TaNbCN [P3m1], substitutional Se on the C site (Se(C)), site fraction 1/9 by SCAN => average DOS within approximately ±0.4 eV of the Fermi level 0.346 states/eV per atom
BeGeAs2 (11-20) [R3m], 3.8 Å thick by WC => ionization potential 5.35 eV